Task: estimate the r²SCAN+rVV10 result for Au2Ga2Sn in P-3m1.
Answer: DOS near E_F (about ±0.2 eV) 0.386 states/eV per atom

Task: estimate the DFT-PBEsol result for La4AuGa in P4/mmm.
Answer: DOS near E_F (about ±0.2 eV) 1.047 states/eV per atom, direction-averaged ω_p 3.799 eV, in-plane Drude plasma frequency 4.035 eV, Drude ħω_p (c-axis component) 3.275 eV, mean ρ_0 × λ over crystal directions 13.29 10⁻¹⁶ Ω m² and ρλ perpendicular to the c-axis 11.70 10⁻¹⁶ Ω m²

Task: estimate the DFT (r2SCAN) result for MnNiAl in P4/nmm.
Answer: DOS near E_F (about ±0.2 eV) 0.804 states/eV per atom, G_Hill 107.4 GPa, Hill-averaged Young's modulus 274.3 GPa, elastic modulus C11 312.3 GPa, elastic modulus C12 135.8 GPa and elastic modulus C13 171.3 GPa

Q: What does r²SCAN+rVV10 give for LaAgMgAl4 in P4/mmm?
A: The DOS near E_F (about ±0.2 eV) is 0.358 states/eV per atom.

Q: What does optB88-vdW give for W3Ta in Ama2 (remark: doubtful)?
A: The DOS near E_F (about ±0.2 eV) is 0.679 states/eV per atom.

Task: estimate the DFT (LDA) result for Lu2PbI2 in R-3m (-1.5% biaxial strain in the (0001) plane).
Answer: DOS near E_F (about ±0.2 eV) 0.203 states/eV per atom

Task: estimate the PBEsol+SOC result for ReIn in P6/mmm.
Answer: DOS near E_F (about ±0.2 eV) 0.426 states/eV per atom

Q: What does BEEF-vdW give for RuRhAl2 in P4/mmm?
A: The DOS near E_F (about ±0.2 eV) is 0.419 states/eV per atom, the average electron speed at the Fermi level is 5.628 10⁵ m/s, the G_Hill is 112.9 GPa, the Hill-averaged Young's modulus is 284.1 GPa, the elastic modulus C11 is 345.9 GPa and the elastic modulus C12 is 117.5 GPa.

Task: estimate the DFT-PBEsol result for BaYZn in P4/mmm.
Answer: DOS near E_F (about ±0.2 eV) 1.156 states/eV per atom, G_Hill 19.20 GPa, Hill-averaged Young's modulus 47.39 GPa, elastic modulus C11 55.37 GPa, elastic modulus C12 14.57 GPa and elastic modulus C13 20.27 GPa

Task: estimate the optB86b-vdW result for ZrNb3C3 in R3m (at 1.5 GPa) (remark: doubtful: the average over energy may be far from the value at the Fermi level itself, and can even change the other way).
Answer: DOS near E_F (about ±0.2 eV) 0.650 states/eV per atom

Task: estimate the BEEF-vdW result for TiAlC2 in P4/mmm (at the lattice parameters of HfAlC2).
Answer: DOS near E_F (about ±0.2 eV) 0.576 states/eV per atom and average electron speed at the Fermi level 4.154 10⁵ m/s

Task: estimate the vdW-DF2 result for YRuSi in P-6m2.
Answer: DOS near E_F (about ±0.2 eV) 0.844 states/eV per atom and average electron speed at the Fermi level 3.344 10⁵ m/s

Task: estimate the DFT (LDA) result for NiTe in R-3m (+2% uniaxial strain along [1-100], other dimensions held).
Answer: DOS near E_F (about ±0.2 eV) 0.692 states/eV per atom and average electron speed at the Fermi level 4.964 10⁵ m/s

Task: estimate the hybrid DFT (HSE06) result for CaMg in Pm-3m.
Answer: DOS near E_F (about ±0.2 eV) 0.726 states/eV per atom and average electron speed at the Fermi level 7.040 10⁵ m/s

Q: What does DFT-PBEsol give for ZrV2Mo3 in Cmmm?
A: The DOS near E_F (about ±0.2 eV) is 1.004 states/eV per atom, the G_Hill is 50.63 GPa, the Hill-averaged Young's modulus is 140.2 GPa, the direction-averaged ω_p is 6.883 eV, the mean ρ_0 × λ over crystal directions is 6.051 10⁻¹⁶ Ω m² and the ν_VRH is 0.384.

Q: What does rMS-RPBEl give for AuCd in Pnma?
A: The DOS near E_F (about ±0.2 eV) is 0.277 states/eV per atom.